{"formula": "baddeleyite-type hafnium oxide", "case": "Hᵢ–Sr_{Hf} center, net spin 1 μB at charge -2 and 0 μB at charge -3", "xc": "r2SCAN meta-GGA", "remark": "one charge is never the lowest (negative U); the pair isn't bound at some charges; such values missed their lab check", "relaxation energy (charge -2, from the geometry of charge -3) [eV]": 1.42, "relaxation energy (charge -3, from the geometry of charge -2) [eV]": 2.15}
{"formula": "conversion of adsorbed Ru(acac)3 and adsorbed atomic oxygen into adsorbed Ru(CH₃C(O)CHC(CH₂)O)(acac)2 and adsorbed OH on Ru(101̄1)", "case": "acac: acetylacetonate", "xc": "optB88-vdW//rev-vdW-DF2", "remark": "the same calculation in rev-vdW-DF2 missed its lab check; close to its periodic image, so may depend on the cell's size; the barrier may be too low, as DFT didn't follow the whole path", "activation barrier from the separately adsorbed reactants [eV]": 0.91}
{"formula": "adsorbate-free Ir (111) facet", "case": "surface Ir atom (bonded to 9 Ir, and to C of the adsorbate; 0.1 Å above the adsorbate-free surface's top heavy atom; one of 2 alike) beside intact adsorbed benzene, coverage 0.98 per nm²", "xc": "r²SCAN on r²SCAN+rVV10 geometries", "Bader charge of Ir (ground state) [e]": 0.04, "Bader charge of Ir (with the core hole, counting its charge) [e]": -0.13}
{"formula": "dissociative attachment process e + HfCl₂(NH₂) → Cl + HfCl(NH₂)⁻ in the gas phase", "xc": "CCSD(T)//ωB97X-D3(BJ)", "remark": "not checked against measurements", "thermochemical threshold energy at 0 K [eV]": 4.39}
{"formula": "amorphous multicomponent oxide with In, Ga and Zn cations in a mole ratio of 3:1:2", "case": "In atom (bonded to 5 O; 3.82 Å from the defect) at an O vacancy holding one H (charge +1; as H on metal; the missing O was bonded to 3 In; nearest metals In at 2.0 Å, In at 2.0 Å, In at 2.2 Å, Ga at 3.5 Å and Zn at 3.7 Å)", "xc": "r2SCAN meta-GGA", "remark": "not checked against measurements; a learned potential made the glass; without the cell's charged background, about 0.2 eV higher per unit of positive charge; with the core hole its sign may differ", "initial-state In 1s binding-energy shift (relative to its element's mean in the defect-free film) [eV]": -0.21, "initial-state In 1s binding-energy shift (relative to the same atom without the defect) [eV]": 0.09}
{"formula": "reaction star-C4* → CCC* + C* on Al/Sc-terminated Al3Sc(111)", "case": "star-C4: three bare carbon atoms around a fourth", "xc": "harmonic transition-state theory on r²SCAN+rVV10//rev-vdW-DF2", "remark": "the same calculation in rev-vdW-DF2 missed its lab check on barriers", "log10 of the forward rate constant in s⁻¹ (200 °C)": -7.8, "log10 of the forward rate constant in s⁻¹ (300 °C)": -4.1, "log10 of the forward rate constant in s⁻¹ (400 °C)": -1.4}
{"formula": "near-interfacial V_O defect with one S atom added, a-Al₂O₃ on a-InGaZnO₄", "case": "0.6 Å into the amorphous Al2O3 from interface 1", "xc": "HSE06 hybrid DFT", "remark": "one site in one model; a metastable level; the passivant doesn't stay bonded at the defect; includes a wider rearrangement of the stack; this method missed its lab check", "transition level above valence band of amorphous InGaZnO4 (+3/+2) [eV]": 0.97}
{"formula": "amorphous multicomponent oxide with In, Ga and Zn cations in a mole ratio of 1:1:4", "case": "In atom (bonded to 5 O; 2.00 Å from the defect) at an O vacancy (charge +2; the missing O was bonded to 1 In and 3 Zn; nearest metals In at 2.0 Å, Zn at 2.4 Å, Zn at 2.4 Å, Zn at 2.5 Å and Zn at 3.1 Å)", "xc": "r2SCAN meta-GGA", "remark": "not checked against measurements; a learned potential made the glass; without the cell's charged background, about 0.2 eV higher per unit of positive charge; with the core hole its sign may differ", "initial-state In 1s binding-energy shift (relative to its element's mean in the defect-free film) [eV]": 0.16, "initial-state In 1s binding-energy shift (relative to the same atom without the defect) [eV]": 0.52}
{"formula": "gas-phase dissociative electron attachment e⁻ + Ti(vinyl)(OMe)3 → Ti(vinyl)(OMe)2⁻ + OCH3", "xc": "PBE0-D3(BJ)//ωB97X-D3(BJ)", "remark": "not checked against measurements; a ground state's spin is unsure", "thermochemical threshold energy at 0 K [eV]": 3.69}
{"formula": "first transition state (TS1) along the pathway by which HF breaks the Si–Ge bond of Si(SiH₃)₂(OH)-GeH₃ (a cluster representing SiGe) in water", "case": "3 further explicit waters, etchant at 1 mol/L, associative path; at this point: Si-F forms and 2 H transfers", "xc": "ωB97M-V/SMD//B3LYP-D4", "Si-Ge Wiberg bond order (bond to the leaving group)": 0.76, "intrinsic atomic orbital charge on the central Si [e]": 0.76, "intrinsic atomic orbital charge on the leaving Ge [e]": 0.01, "Si-F Wiberg bond order (forming bond)": 0.31}
{"formula": "SrTiO₃ perovskite", "case": "(111) film clamped to the lattice of SrIrO3, space group Cc, pseudocubic axes a ≤ b ≤ c", "xc": "DFT-LDA", "remark": "the same calculation in r2SCAN+rVV10 missed its lab check; functionals disagree on how polar it is; the cell is polar, so this may be a frozen ferroelectric's response; r2SCAN+rVV10 missed a lab check of how strain shifts anatase's soft mode; omits the quantum motion that keeps real SrTiO3 non-polar", "soft-mode frequency along a [cm-1]": 31, "soft-mode frequency along b [cm-1]": 31, "soft-mode frequency along c [cm-1]": 31, "soft-mode share of the ionic permittivity along a": 0.71, "soft-mode share of the ionic permittivity along b": 0.12, "soft-mode share of the ionic permittivity along c": 0.12}
{"formula": "B-niobium pentoxide", "sg": "C2/c, no. 15", "case": "C_{O}, on the 8f site with 2 Nb neighbours at a mean 1.94 Å", "xc": "r²SCAN with HSE06 band edges", "remark": "a charge may not be stable; the host's gap is unsure", "transition level above valence band (+1/-2) [eV]": 3.26, "transition level below conduction band (+1/-2) [eV]": 0.80}
{"formula": "an isolated pair of neutral Cl and Bi atoms", "case": "lowest electronic state found, classical scattering by the repulsive part of the potential, by centre-of-mass energy", "xc": "scalar-relativistic LDA", "remark": "not checked against measurements", "momentum-transfer cross section (at 100 eV) [Å²]": 4.76, "momentum-transfer cross section (at 300 eV) [Å²]": 2.90, "momentum-transfer cross section (at 1000 eV) [Å²]": 1.54, "momentum-transfer cross section (at 3000 eV) [Å²]": 0.784}
{"formula": "the gas-phase dissociation GeH3(SiMe3) → GeH2(SiMe3) + H", "xc": "r²SCAN-D4//ωB97X-D3(BJ)", "remark": "not checked against measurements", "bond dissociation energy at 0 K [eV]": 3.33}
{"formula": "Re-substituted 2H-MoS₂ (P63/mmc, 12.5% of the Mo sublattice, 2.3×10²¹ dopants/cm³)", "case": "bulk layered crystal, periodic array of neutral dopants, at the undoped r2SCAN+rVV10 lattice, no spin-orbit coupling", "xc": "r²SCAN on r²SCAN+rVV10 geometries", "remark": "not checked against measurements", "mean energy of the Re d level in the conduction band (above the valence band edge) [eV]": 1.25, "bottom of the Re d level in the conduction band (above the valence band edge) [eV]": 0.760, "top of the Re d level in the conduction band (above the valence band edge) [eV]": 1.42, "filling of the Re d level in the conduction band [%]": 22, "share on Re of the Re d level in the conduction band [%]": 33}
{"formula": "rearranged model of NH₂- and NH-bearing amorphous Si₃N₄ with Br replacing NH₂ at an areal density of 2.6 nm⁻²", "case": "1.16 nm² cell", "xc": "r²SCAN+rVV10", "remark": "one patch of a glass that a learned potential made", "shift of the vacuum level from the unmodified surface (against the potential deep in the slab) [eV]": 0.94}
{"formula": "the reaction Ti(N(CH3)2)(Cp)* → Ti(Cp)* + N(CH3)2* on Si/Ti-terminated C54-TiSi2(131) (axes a < b < c)", "xc": "r²SCAN+rVV10//rev-vdW-DF2", "remark": "this method puts whole depositions too far uphill", "reaction energy (each species adsorbed separately) [eV]": 0.88}
{"formula": "amorphous InGaO_x (In/Ga = 3/1)", "case": "In atom (bonded to 5 O; 3.88 Å from the defect) at an O vacancy (charge +2; the missing O was bonded to 3 In; nearest metals In at 2.2 Å, In at 2.3 Å, In at 2.3 Å, In at 3.6 Å and In at 3.6 Å)", "xc": "r2SCAN meta-GGA", "remark": "such values missed their lab check, which had only other elements; a learned potential made the glass", "quadrupole coupling C_Q of ¹¹⁵In [MHz]": -313, "field-gradient asymmetry η": 0.69}
{"formula": "amorphous In-Ga-Zn oxide (In:Ga:Zn = 2:3:1)", "case": "O atom (bonded to 1 In, 2 Ga and 1 Zn; 3.23 Å from the defect) at interstitial H (charge +1; as a hydroxyl; nearest metals Ga at 2.6 Å, In at 2.6 Å, Ga at 2.7 Å, In at 2.8 Å and In at 3.0 Å)", "xc": "r2SCAN meta-GGA", "remark": "such values missed their lab check; a learned potential made the glass", "quadrupole coupling C_Q of ¹⁷O [MHz]": 4.16, "field-gradient asymmetry η": 0.57}
{"formula": "CH3OH adsorbed on Rh(111) precovered with 1.9 acac per nm²", "case": "1.57 nm² cell, acac: acetylacetonate", "xc": "rev-vdW-DF2", "remark": "this method missed its lab check on clean surfaces", "adsorption energy (negative if bound) [eV]": -0.95}
{"formula": "amorphous SiO₂ with 4.1×10¹⁴ OH/cm²", "case": "reaction [C4H9O3P]H* + HfCp(NMe2)3 → [C4H9O3P]Hf(C5H5)(NMe2)2* + HNMe2 (HfCp(NMe2)3 = (cyclopentadienyl)tris(dimethylamido)hafnium) at a full inhibitor layer of butylphosphonic acid (bound by BuPO3H2 + OH* → PC4H10O3* + H2O; 3.4 per nm²), less one molecule per cell,, 1.45 nm² cell, gas at 10 Pa", "xc": "transition-state theory on rev-vdW-DF2//r²SCAN+rVV10", "remark": "not checked against measurements; an upper limit; one patch of a glass that a learned potential made; the slab has a lower form; with estimated vibrations", "log10 of the net rate per site in s⁻¹, ignoring competing reactions (150 °C)": 4.1, "log10 of the net rate per site in s⁻¹, ignoring competing reactions (250 °C)": 4.1, "log10 of the net rate per site in s⁻¹, ignoring competing reactions (350 °C)": 4.0}
{"formula": "amorphous InGaZnO₄", "case": "Zn atom (bonded to 4 O and 1 H; to 4 O without the defect; 1.83 Å from the defect) at interstitial H (charge -1; as H on metal; nearest metals Ga at 1.6 Å, Zn at 1.8 Å, Ga at 2.9 Å, In at 3.0 Å and Ga at 3.2 Å)", "xc": "r2SCAN meta-GGA", "remark": "not checked against measurements; a learned potential made the glass; usually not the lowest form at this charge; without the cell's charged background, about 0.2 eV higher per unit of positive charge; with the core hole its sign may differ", "initial-state Zn 1s binding-energy shift (relative to its element's mean in the defect-free film) [eV]": 0.13, "initial-state Zn 1s binding-energy shift (relative to the same atom without the defect) [eV]": 0.01}
{"formula": "cyclo-CH₂CH₂CH₂CH₂CH₂CH₂ adsorbed on W(110)", "xc": "rev-vdW-DF2", "remark": "this method missed its lab check on binding energies", "harmonic free energy of adsorption at 10 Pa (200 °C) [eV]": 0.43, "harmonic free energy of adsorption at 10 Pa (300 °C) [eV]": 0.65, "harmonic free energy of adsorption at 10 Pa (400 °C) [eV]": 0.88}
{"formula": "cobalt (Co)", "sg": "Fm3̄m, no. 225", "case": "F trapped at a vacancy, ferromagnetic, vacancies in equilibrium, under 1 bar of F2, if no compound forms", "xc": "r²SCAN on rescaled RPBE geometries", "remark": "not checked against measurements; this functional tends to overestimate metals' moments", "log10 of the solubility in F atoms per host atom (100 °C)": -8.1, "log10 of the solubility in F atoms per host atom (400 °C)": -5.7, "log10 of the solubility in F atoms per host atom (800 °C)": -4.4}
{"formula": "WSi2", "case": "(1 1 -1) surface, C11b structure, unreconstructed, vicinal to (110), second lowest-energy edge termination in PBEsol at midway chemical potentials, whose least coordinated atom is Si with 5 neighbours, stoichiometric", "xc": "r²SCAN+rVV10 on rescaled PBEsol geometries", "remark": "not checked against measurements", "surface energy [J/m2]": 2.83}
{"formula": "neutral B atom interacting with a neutral I atom in vacuum", "case": "lowest electronic state found", "xc": "scalar-relativistic r²SCAN", "highest occupied orbital energy (1.8 Å apart) [eV]": -5.27, "highest occupied orbital energy (2 Å apart) [eV]": -5.93}
{"formula": "adsorbate-free Mo (110) facet", "case": "surface Mo atom (bonded to 10 Mo, and to 2 C and Co of the adsorbate; 0.2 Å above the adsorbate-free surface's top heavy atom) beside intact adsorbed CoCp2, coverage 0.89 per nm²", "xc": "r²SCAN ΔSCF on r²SCAN+rVV10 geometries", "remark": "its lab check passed, but had no case like this; partly dissociated, with a bond stretched by over 18%", "core-level Mo 3d5/2 binding energy (from the Fermi level, calibrated to one measured line) [eV]": 227.82, "core-level Mo 3d5/2 binding-energy shift (relative to the substrate's own line) [eV]": -0.08, "initial-state part of the Mo 3d5/2 shift (relative to the substrate's own line) [eV]": 0.04, "final-state (screening) part of the Mo 3d5/2 shift (relative to the substrate's own line) [eV]": -0.12}
{"formula": "Cu(111) + 1.5 O/nm² (adsorbed on the bare surface)", "case": "reaction O(g) → O(surface), 0.66 nm² cell", "xc": "r²SCAN+rVV10", "remark": "this method missed its lab check", "mean reaction energy (from zero up to this coverage) [eV]": -4.72}
{"formula": "the gas-phase dissociative electron attachment e⁻ + Mo(iPr)Cl5 → Mo(iPr)Cl4⁻ + Cl", "xc": "B2GP-PLYP-D3(BJ)//ωB97X-D3(BJ)", "remark": "not checked against measurements", "thermochemical threshold energy at 0 K [eV]": -1.76}
{"formula": "reaction Co(CO)3(NO)(g) + 6 SiH2Cl2(g) → CoSi2(s) + 4 SiHCl3(g) + 3 CO(g) + 4 H2(g) + NO(g)", "xc": "ωB97M-V with measured sublimation enthalpies and rev-vdW-DF2's formation energy of the solid", "remark": "this method missed its lab check", "reaction enthalpy at 298 K [eV]": -1.38}
{"formula": "PtAl2", "sg": "Fm-3m", "case": "F trapped at a vacancy of Al, F next to 2 Al, one Pt atom moved from its own site to a site of Al", "xc": "r2SCAN meta-GGA", "Bader charge of F [e]": -1.00, "Bader volume of F [Å³]": 13.0}
{"formula": "tetragonal P42/nmc Hf₀.₅Zr₀.₅O₂ with Al substituting 6.25% of the cation sites and charge-compensating vacancies on 1.56% of the O sites", "case": "clamped to the polar phase's (001) plane at +1% biaxial strain, in its own lowest orientation, one quasi-random Hf15Zr15Al2O63 cell", "xc": "DFT-LDA", "remark": "not checked against measurements; the tetragonal cell is distorted, and is tetragonal only on average", "mean optical permittivity": 5.13}